Computed values

Calculations on cubic intermetallic AuLiZn2 (#225) (on the lattice of AuScZn2) with PBE yield a stiffness matrix element C44 of 45.02 GPa and a ν (Hill average) of 0.337.

Calculations on tetragonal intermetallic SrPd2Ga2 (#139) with MACE-MPA-0 (machine-learned potential) yield a stiffness matrix element C44 of 26.35 GPa, a ν (Hill average) of 0.333, a polycrystalline longitudinal elastic wave velocity vl of 3.513 km/s, a polycrystalline transverse sound velocity of 1.756 km/s and a Debye temperature ΘD from the average sound velocity of 213.1 K.

Calculations on rhombohedral ordered AlAs0.5P0.5 (#160) with PET-OMAD-S (machine-learned potential) yield a stiffness matrix element C44 of 33.96 GPa.

Calculations on hexagonal intermetallic Hf2Zr3In (#187) with PET-OMat-S (machine-learned potential) yield a stiffness matrix element C44 of 40.46 GPa.

Calculations on Sn7S2Se5 (R-3m) with MACE-MPA-0 (machine-learned potential) yield a stiffness matrix element C44 of 33.40 GPa.

With MACE-MPA-0 (machine-learned potential), we obtain for tetragonal titanium chromium nitride TiCrN2 (#123) a stiffness matrix element C44 of 67.50 GPa, a ν (Hill average) of 0.318, a polycrystalline longitudinal elastic wave velocity vl of 7.356 km/s, a polycrystalline transverse sound velocity of 3.803 km/s and a Debye temperature ΘD from the average sound velocity of 613.5 K.

Calculations on rhombohedral intermetallic Cr2VWMn4 (#166) with PET-OMat-S (machine-learned potential) yield a stiffness matrix element C44 of 102.7 GPa, a ν (Hill average) of 0.300, a polycrystalline longitudinal elastic wave velocity vl of 6.041 km/s, a polycrystalline transverse sound velocity of 3.232 km/s and a Debye temperature ΘD from the average sound velocity of 470.3 K.

With PET-OMat-S (machine-learned potential), we obtain for tetragonal C5SiN8 (#82) a stiffness matrix element C44 of 170.6 GPa, a ν (Hill average) of 0.226, a Vickers hardness HV from an empirical formula of 17.67 GPa, a polycrystalline longitudinal elastic wave velocity vl of 10.26 km/s, a polycrystalline transverse sound velocity of 6.108 km/s and a Debye temperature ΘD from the average sound velocity of 1025 K.

Calculations on Hg3SSeTe (P3m1) with SevenNet-0 (machine-learned potential) yield a stiffness matrix element C44 of 7.09 GPa, a ν (Hill average) of 0.399, a polycrystalline longitudinal elastic wave velocity vl of 2.596 km/s, a polycrystalline transverse sound velocity of 1.064 km/s and a Debye temperature ΘD from the average sound velocity of 113.5 K.

With PET-OMAD-S (machine-learned potential), we obtain for trigonal BiNb2PS4 (#164) a stiffness matrix element C44 of 12.49 GPa and a ν (Hill average) of 0.347.

Calculations on half-Heusler TiNiGe (#216) with PW91 yield a stiffness matrix element C44 of 91.25 GPa, a ν (Hill average) of 0.264, a polycrystalline longitudinal elastic wave velocity vl of 6.235 km/s, a polycrystalline transverse sound velocity of 3.529 km/s and a Debye temperature ΘD from the average sound velocity of 471.7 K.

Calculations on tetragonal intermetallic FeCoNiPt (#123) with EAM (force field) yield a stiffness matrix element C44 of 102.2 GPa, a ν (Hill average) of 0.373, a polycrystalline longitudinal elastic wave velocity vl of 4.345 km/s, a polycrystalline transverse sound velocity of 1.956 km/s and a Debye temperature ΘD from the average sound velocity of 288.0 K.

Calculations on LiAlC2O6 (R-3) with MACE-MPA-0 (machine-learned potential) yield a stiffness matrix element C44 of 16.45 GPa and a ν (Hill average) of 0.243.

Calculations on ScNbCS (R3m) with PET-OMAD-S (machine-learned potential) yield a stiffness matrix element C44 of 111.5 GPa, a ν (Hill average) of 0.246, a polycrystalline longitudinal elastic wave velocity vl of 7.247 km/s, a polycrystalline transverse sound velocity of 4.207 km/s and a Debye temperature ΘD from the average sound velocity of 578.5 K.

Calculations on tetragonal ordered In0.5Ga0.5As (#115) (on the lattice of InGaSb2) with MACE-MPA-0 (machine-learned potential) yield a stiffness matrix element C44 of 26.93 GPa, a ν (Hill average) of 0.113, a polycrystalline longitudinal elastic wave velocity vl of 3.459 km/s, a polycrystalline transverse sound velocity of 2.286 km/s and a Debye temperature ΘD from the average sound velocity of 232.5 K.

Calculations on tetragonal intermetallic Ga2Ni2Sn (#127) with SevenNet-0 (machine-learned potential) yield a stiffness matrix element C44 of 19.94 GPa, a ν (Hill average) of 0.418, a polycrystalline longitudinal elastic wave velocity vl of 4.216 km/s, a polycrystalline transverse sound velocity of 1.578 km/s and a Debye temperature ΘD from the average sound velocity of 216.2 K.

With PBE+D4, we obtain for Na (Im-3m) a stiffness matrix element C44 of 6.21 GPa and a ν (Hill average) of 0.347. As measured, it has a C44 of 4 GPa (single crystal) and a Poisson's ratio of 0.32 (polycrystal).

With MACE-MPA-0+D3(BJ) (machine-learned potential), we obtain for rhombohedral lead magnesium iodide PbMg2I6 (#160) a stiffness matrix element C44 of 6.15 GPa and a ν (Hill average) of 0.268.

Calculations on trigonal bismuth scandium aluminum nitride BiScAlN3 (#156) with PET-MAD-S 1.6 (machine-learned potential) yield a stiffness matrix element C44 of 100.6 GPa, a ν (Hill average) of 0.282, a polycrystalline longitudinal elastic wave velocity vl of 6.211 km/s, a polycrystalline transverse sound velocity of 3.421 km/s and a Debye temperature ΘD from the average sound velocity of 496.4 K.

Calculations on CaZn2PAs (P3m1) with MACE-MPA-0 (machine-learned potential) yield a stiffness matrix element C44 of 24.98 GPa, a ν (Hill average) of 0.276, a polycrystalline longitudinal elastic wave velocity vl of 4.768 km/s, a polycrystalline transverse sound velocity of 2.653 km/s and a Debye temperature ΘD from the average sound velocity of 321.4 K.

With MACE-MPA-0+D3(BJ) (machine-learned potential), we obtain for tetragonal strontium hafnium lead oxide Sr2HfPbO6 (#83) a stiffness matrix element C44 of 76.68 GPa, a ν (Hill average) of 0.265, a polycrystalline longitudinal elastic wave velocity vl of 5.639 km/s, a polycrystalline transverse sound velocity of 3.191 km/s and a Debye temperature ΘD from the average sound velocity of 434.9 K.

Calculations on cubic intermetallic TiNbMo2 (#225) with PBE yield a stiffness matrix element C44 of 29.45 GPa, a ν (Hill average) of 0.400, a polycrystalline longitudinal elastic wave velocity vl of 5.410 km/s, a polycrystalline transverse sound velocity of 2.205 km/s and a Debye temperature ΘD from the average sound velocity of 292.9 K.

Calculations on In2BAsSb2 (P3m1) with PET-OMat-S (machine-learned potential) yield a stiffness matrix element C44 of 19.94 GPa, a ν (Hill average) of 0.304, a Vickers hardness HV from an empirical formula of 3.276 GPa, a polycrystalline longitudinal elastic wave velocity vl of 3.725 km/s, a polycrystalline transverse sound velocity of 1.975 km/s and a Debye temperature ΘD from the average sound velocity of 216.9 K.

Calculations on rhombohedral cobalt palladium silicide Co3PdSi4 (#146) with GFN1-xTB (tight binding) yield a stiffness matrix element C44 of 60.16 GPa, a ν (Hill average) of 0.348, a polycrystalline longitudinal elastic wave velocity vl of 5.958 km/s, a polycrystalline transverse sound velocity of 2.879 km/s and a Debye temperature ΘD from the average sound velocity of 417.6 K.